Simulation summary

- gaseous SiH(NsBu2), name: (di-sec-butylamido)hydridosilicon: G0W0@ωB97X-D3(BJ)//ωB97X-D3(BJ) binding energy of occupied level 1 (counted from the highest, with levels of like energy grouped) 8.4 eV, binding energy of occupied level 2 (counted from the highest, with levels of like energy grouped) 9.1 eV, binding energy of occupied level 3 (counted from the highest, with levels of like energy grouped) 11.1 eV, binding energy of occupied level 4 (counted from the highest, with levels of like energy grouped) 11.8 eV, binding energy of occupied level 5 (counted from the highest, with levels of like energy grouped) 12.3 eV, binding energy of occupied level 6 (counted from the highest, with levels of like energy grouped) 12.8 eV
- Si3H8_ad → SiH3SiH2_ad + SiH3_ad on Cl-precovered Mo3Si(110) (Si-term., 8.9 Cl_ad/nm²), cell cross-section 1.35 nm^2: rev-vdW-DF2 (remark: this method missed its lab check on clean surfaces' barriers; the layer rearranges into a higher form than its reference, and a lower one may exist; DFT didn't follow the whole path; it binds differently on the clean surface) energy of the transition state less that on the clean surface, both relative to the gas 3.51 eV
- 6-atom Zn nanocluster on a single-layer 1T-PtSe2 nanosheet, most favorable adsorption geometry found, cluster unreacted with the surface: r2SCAN+rVV10 (remark: this method missed its lab check; a larger cell may hold a lower, longer shape; the flat form isn't level) binding energy per atom against isolated adatoms (positive if bound) 0.41 eV, energy to detach one atom as an isolated adatom 0.63 eV, energy per atom relative to the bulk metal 0.94 eV, binding energy per atom against free atoms (positive if bound) 0.74 eV, energy to split into adsorbed clusters of 4 and 2 atoms 0.97 eV, energy to split into adsorbed clusters of 3 and 3 atoms 1.05 eV
- Nb_6 on clean Si(100)-p(2×2) with buckled dimers, lowest in energy among the heaped or upright isomers: r2SCAN+rVV10 (remark: an atom lies within the surface) shortest Nb-Nb distance within the cluster 2.26 Å, shortest distance to a surface Si atom 2.51 Å, net Bader charge on the cluster 3.46 e, net Hirshfeld spin moment on the cluster 0.2 μB, adhesion energy against the free cluster frozen in this shape (positive if bound) 19.07 eV